Simulation summary

ωB97X-D3(BJ) predicts that the product complex of the gas-phase abstraction RhH(PF3)4 + O → Rh(PF3)4 + OH (triplet) has a distance between the Rh and H atoms whose bond is broken in the reaction of 3.41 Å, a Mayer bond order of the Rh–H bond broken in the reaction of 0.00, an O–H distance (bond formed in the reaction) of 0.98 Å and a bond order (Mayer) of the O–H bond formed on going from reactants to products of 0.96.